1. BC2P (I-42d): DFT-r2SCAN density 3.39 g/cm³, energy above competing phases 131 meV/atom, cohesive energy 6.31 eV/atom
2. PtNiNd$_2$O$_6$ (P2$_1$/c, monoclinic): r2SCAN+U density 8.71 g/cm³, energy above competing phases -36 meV/atom
3. CrPdNaF$_6$ (R3, rhombohedral): r2SCAN+rVV10 density 4.13 g/cm³, energy above competing phases 53 meV/atom, cohesive energy 4.14 eV/atom
4. NiCs$_3$O$_2$ (Pnnm, orthorhombic): r2SCAN+rVV10 density 4.97 g/cm³, cohesive energy 3.31 eV/atom
5. Fe4BeP (I422): DFT-PBE density 6.93 g/cm³, energy above competing phases -2 meV/atom, cohesive energy 4.79 eV/atom, states at Fermi level 0.75 per eV per atom
6. PtCs$_4$I$_2$ (Cmmm, orthorhombic): DFT-PBE density 3.48 g/cm³, cohesive energy 2.48 eV/atom
7. Ag$_2$S (R$\bar{3}$m, rhombohedral): r2SCAN+D4 density 6.00 g/cm³, energy above competing phases 63 meV/atom; vs experiment: Ag2S (argentite): density 7.04 g/cm³ (given as specific gravity, natural mineral)
8. AlNiLa$_2$O$_6$ (R32, rhombohedral): r2SCAN+U density 6.84 g/cm³, energy above competing phases 15 meV/atom, states at Fermi level 0.02 per eV per atom